DFT results

We ran r2SCAN+rVV10 on AuCN in P6mm (at 300 K) and found that its median speed (heat carriers along the worst direction) is 0.84 km/s and its median lifetime (heat carriers along the worst direction) is 6.0 ps.

When Ca3BN3 in P4/mmm (for T = 300 K) is calculated with r²SCAN, the median speed (heat carriers along the best direction) is 2.9 km/s and the median lifetime (heat carriers along the best direction) is 5.5 ps.

When Ba2LaAlS5 in Cmc21 (for T = 300 K) is calculated with r2SCAN+rVV10, the median speed (heat carriers along the best direction) is 1.7 km/s and the median lifetime (heat carriers along the best direction) is 8.5 ps.

We ran r2SCAN+rVV10 on Sr3In2P4 in Pnnm (at 300 K) and found that its median speed (heat carriers along the best direction) is 2.1 km/s and its median lifetime (heat carriers along the best direction) is 13 ps.

We ran r²SCAN on CuTa2O6 in P-1 (at 600 K) and found that its median speed (heat carriers along the best direction) is 2.1 km/s and its median lifetime (heat carriers along the best direction) is 5.8 ps.

We ran r2SCAN+U on BaCe2O4 in Pnma (for T = 300 K) and found that its median speed (heat carriers along the best direction) is 1.7 km/s and its median lifetime (heat carriers along the best direction) is 3.9 ps.

When MgGa2Te4 in R-3m (at 600 K) is calculated with r2SCAN+rVV10, the median speed (heat carriers along the best direction) is 1.4 km/s and the median lifetime (heat carriers along the best direction) is 6.6 ps.

When EuBi2O4Br in P4/mmm (for T = 600 K) is calculated with r²SCAN, the median speed (heat carriers along the best direction) is 1.9 km/s and the median lifetime (heat carriers along the best direction) is 6.4 ps.

We ran r2SCAN+rVV10 on Ni2PtS6 in C2/m (at 300 K) and found that its median speed (heat carriers along the best direction) is 2.7 km/s and its median lifetime (heat carriers along the best direction) is 39 ps.

We ran r2SCAN+rVV10 on BaAu2GeSe3S in P1 (for T = 300 K) and found that its median speed (heat carriers along the best direction) is 1.0 km/s and its median lifetime (heat carriers along the best direction) is 7.9 ps.

When BiAu3O6 in C2/m (for T = 600 K) is calculated with r²SCAN, the median speed (heat carriers along the best direction) is 1.9 km/s and the median lifetime (heat carriers along the best direction) is 2.1 ps.

When Y(CN2)F in P21/m (for T = 300 K) is calculated with r²SCAN, the median speed (heat carriers along the best direction) is 2.7 km/s and the median lifetime (heat carriers along the best direction) is 7.8 ps.

We ran r²SCAN on CaO in P63/mmc (for T = 600 K) and found that its median speed (heat carriers along the worst direction) is 2.9 km/s and its median lifetime (heat carriers along the worst direction) is 6.6 ps.

When KSmP2S6 in P21 (for T = 600 K) is calculated with r²SCAN, the median speed (heat carriers along the best direction) is 1.9 km/s and the median lifetime (heat carriers along the best direction) is 5.8 ps.

When Ba2MnZrSe5 in Cmc21 (for T = 600 K) is calculated with r2SCAN+rVV10, the median speed (heat carriers along the worst direction) is 1.4 km/s and the median lifetime (heat carriers along the worst direction) is 9.2 ps.

When AgTiTeO6 in C2/c (for T = 300 K) is calculated with r²SCAN, the median speed (heat carriers along the worst direction) is 1.4 km/s and the median lifetime (heat carriers along the worst direction) is 16 ps.